Simulation summary

formula  symmetry  case  functional  remark  result
α-Al2O3  R-3c  substitutional ruthenium impurity at the aluminum site, charge -2, spin 1/2, about C1 symmetry, nucleus: Al with 6 O at 1.75 to 2.02 Å, 3.53 Å from the atom with the most spin  HSE06  this charge is never the stable one; the isotropic part lacks core polarization  principal ²⁷Al hyperfine value (smallest in size) 3.48 MHz; principal ²⁷Al hyperfine value (middle in size) 4.32 MHz; principal ²⁷Al hyperfine value (largest in size) 5.89 MHz
pristine cobalt (0001) substrate  -  C atom (bonded to 3 H and C) of intact adsorbed BuNH2, at a coverage of 1.19/nm²  r2SCAN on r2SCAN+rVV10 geometries  the hole is probably overscreened in this small cell  Bader charge of C (with the core hole, counting its charge) -1.10 e; adsorbate's gain of Bader electrons with the core hole (which overstates the charge transfer) 0.33
tetragonal rutile SnO2  -  interstitial manganese diffusion, path: the lowest for long-range travel along one line, charge +2  r²SCAN  the supercell may bias an open shell's anisotropy; not checked against measurements  slope of the migration barrier with tensile biaxial strain in the (001) plane 2 meV/%; slope of the migration barrier with tensile strain under uniaxial stress along [100] 0 meV/%
the aqueous cleavage of the Si-C bond of Si(OSiH3)2(OH)-CH3 (a cluster model of a low-k organosilicate) by two HF  -  3 further explicit waters, etchant at 1 mol/L, its parts already together, associative path  ωB97M-V/C-PCM//B3LYP-D4  this method missed its lab check  Gibbs energy barrier at 25 °C (largest rise from the reactants or any minimum reached first) 184.2 kJ/mol; log10 of the Eyring rate per bond in s⁻¹ (25 °C, 1 mol/L of preassociated etchant) -19.5
isolated Ga atom on pristine Pnma-NiSi(010) (b < a, c)  -  -  r2SCAN+rVV10  this method missed its lab check on metal adatoms; probably depends on the cell's size; the thin slab distorts; the surface is metastable, as it has a lower form  adsorption energy from the free atom (negative if bound) -3.845 eV
monoclinic HfO2  P2_1/c  substitutional bromine impurity at the oxygen site, charge -1, on the O site with 3 Hf at 2.04 to 2.14 Å, atom: Br with 4 Hf at 2.49 to 3.09 Å and 10 O at 2.60 to 3.20 Å, part of the defect  HSE06 ΔSCF on r2SCAN geometries  such values missed their lab check, which had only other elements  core-level Br 3d binding-energy shift (relative to Br on O's site at charge +1) -0.68 eV
reaction AlH3(N(CH3)3)* → AlH3* + N(CH3)3* on Al/Cu-terminated θ-CuAl2(101)  -  -  harmonic transition-state theory on r2SCAN+rVV10//rev-vdW-DF2  the same calculation in rev-vdW-DF2 missed its lab check on barriers; the barrier may be far too high, as the path may not begin at the reactant's lowest pose; it probably has a faster way to split  log10 of the backward rate constant in s⁻¹ (300 °C, per site at unit coverages) 5.8; log10 of the reaction probability per collision from the gas (300 °C) 0.0
monoclinic ZrO2  P21/c  Au on Zr's site, charge 0, spin 1/2, about C1 symmetry, nucleus: Zr with 7 O at 2.08 to 2.18 Å, 2.08 Å from the atom with the most spin  HSE06  this charge is never the stable one; the isotropic part is numerically unsure by about 3 MHz; the isotropic part lacks core polarization  isotropic ⁹¹Zr hyperfine coupling a 13.6 MHz